Relaxed structures from a DFT study of Hf on Si's site next to S on O's site in SiO2 (P3221)

They can include metastable forms, forms that only their symmetry keeps from distorting, and reference structures, such as a clean host or a free molecule. Many lattices were held, and may come from another functional. Learned potentials proposed many of the starting structures, and made any amorphous part.

A supercell with the defect (1 Hf, 95 O, 1 S and 47 Si atoms, charge -1, net moment 1 μB), relaxed in HSE06:
144
Lattice="-12.2981 4.2602 0 -2.4596 -12.7805 0 7.3788 4.2602 10.8321" pbc="T T T"
Si -8.472 -6.297 0.011
Si -1.179 -2.06 0.004
Si -6.074 -1.991 0.031
Si -10.903 -1.863 0.009
Si -3.649 -6.105 0.154
O -4.623 -10.311 0.607
O -11.959 -6.725 0.585
O -7.006 -6.014 0.621
O -12.016 2.449 0.629
O -7.071 2.459 0.608
O -2.137 -5.891 0.675
O -4.621 -1.745 0.68
O -9.458 -1.587 0.668
O -2.157 -11.153 1.123
O -4.619 1.665 1.098
O -9.531 1.763 1.133
O -9.408 -6.841 1.203
O -7.072 -2.485 1.202
O -2.177 -2.529 1.186
O -11.901 -2.2 1.233
O -4.552 -6.452 1.449
Si -3.577 -10.788 1.751
Si -10.917 -6.729 1.773
Si -1.112 -6.393 1.816
Si -3.624 -2.26 1.84
Si -8.528 -2.197 1.837
Si -10.975 2.033 1.785
Si -6.052 1.977 1.765
Si -6.089 -6.395 1.894
O -9.13 -3.569 2.421
O -6.557 -7.814 2.483
O -1.578 -7.746 2.55
O -4.2 -3.606 2.502
O -6.599 0.644 2.483
O -11.457 0.681 2.504
O -1.683 0.663 2.466
O -11.214 -8.013 2.704
O -10.998 -5.404 2.701
O -3.457 -9.599 2.837
O 1.411 -1.058 2.887
O -5.915 3.123 2.886
O -6.2 -5.261 3.042
O -1.125 -5.259 2.976
O -8.438 -1.12 3.03
O -3.499 -1.146 3.001
Si -10.119 -4.302 3.469
Si -7.493 -8.516 3.59
Si -2.574 -8.474 3.572
Si -0.111 -4.212 3.637
Si -2.578 0.014 3.628
Si -5.147 -4.206 3.666
Si -7.522 0.04 3.662
Si -9.946 4.257 3.654
O -11.161 -3.245 4.106
O -3.58 -7.397 4.219
O 1.413 1.2 4.169
O -8.483 -7.447 4.265
O -0.992 -3.071 4.344
O -6.013 -3.044 4.35
O -3.539 1.127 4.277
O -8.466 1.179 4.301
O -9.223 -4.973 4.637
O 0.822 -4.944 4.73
O -4.071 3.645 4.726
O -1.71 -9.132 4.771
O -4.202 -4.902 4.771
O -6.588 -0.559 4.826
O -1.608 -0.574 4.78
O -9.235 3.601 4.936
Si 1.225 -6.402 5.282
Si -8.62 -6.277 5.363
Si -3.683 -6.296 5.385
Si -3.591 2.273 5.411
Si 1.297 2.265 5.374
Si -6.106 -1.932 5.514
Si -1.103 -1.936 5.477
Si -8.548 2.266 5.496
O -9.55 -2.14 5.775
O -7.173 -5.954 6.002
O -7.075 2.619 6.039
O -2.249 -6.058 6.078
O -2.136 2.48 6.067
O 2.736 2.503 6.053
O -4.651 -1.694 6.156
O 0.341 -1.698 6.152
O -4.73 -6.843 6.48
O 0.241 -6.798 6.498
O 0.308 1.705 6.52
O -7.132 -2.454 6.645
O -2.158 -2.418 6.594
O -4.608 1.827 6.564
O -7.132 5.997 6.55
O 2.802 -2.542 6.688
Si -6.166 -6.523 7.134
Si -8.687 -2.447 7.106
Si -1.189 -6.542 7.191
Si -6.092 1.985 7.172
Si -1.123 1.956 7.208
Si 3.717 1.957 7.212
Si 1.335 -2.258 7.299
Si -3.606 -2.211 7.27
O -6.662 0.571 7.616
O -9.082 -3.888 7.739
O 3.188 0.574 7.845
O -4.296 4.897 7.757
O -1.658 -7.923 7.87
O 0.778 -3.654 7.862
O -4.085 -3.632 7.852
O -1.617 0.575 7.87
O 3.299 -5.587 8.185
O -5.98 -5.431 8.292
O -1.09 -5.412 8.336
O -3.51 -1.105 8.44
O -6.013 3.03 8.416
O 3.771 3.021 8.423
O -1.024 3.066 8.373
O 1.398 -1.18 8.498
Si 2.305 -8.621 8.988
Si -5.062 -4.289 8.964
Si -0.144 -4.298 9.012
Si -5.108 4.233 8.983
Si -0.127 4.227 9.027
Hf 4.597 -4.431 9.105
Si -2.545 0.016 9.074
Si 2.305 0.018 9.08
O -6.064 -3.189 9.547
O 1.402 -7.446 9.615
O -1.05 -3.145 9.674
O -3.342 1.249 9.723
O 1.347 1.171 9.679
O -6.056 5.33 9.688
O -1.095 5.343 9.653
O 3.545 -3.03 9.939
O -4.123 -4.949 10.099
O -4.046 3.717 10.083
O 0.764 -4.958 10.164
O -1.638 -0.653 10.227
O 5.688 3.572 10.172
O 0.8 3.653 10.215
O 3.257 -0.461 10.287
S -5.797 -0.065 10.588
Si 1.315 -6.337 10.781
Si -6.069 -2.098 10.775
Si -1.15 6.484 10.79
